First-principles data

Crystal  Symmetry  Method  Nb-4d N(E<sub>F</sub>) per eV per Nb atom  V-3d N(E<sub>F</sub>) per eV per V atom  Fe-3d N(E<sub>F</sub>) per eV per Fe atom
Nb<sub>2</sub>VFe  No. 123  r2SCAN  0.57  1.13  0.80